DFT results

Formula & System & Functional & Ir-Ir bond length (min) [Å] & Longest Ir–Ir bond length [Å] & Ir–N bond length to the adsorbate [Å] \\
\hline
Ir(111), with a quarter layer of O in fcc hollows (2×2) & surface Ir atom (bonded to 9 Ir, and to N of the adsorbate; 1.2 Å below the adsorbate-free surface's top heavy atom) beside intact adsorbed NH3, coverage 0.98 per nm² & r2SCAN+rVV10 & 2.72 & 2.73 & 2.13 \\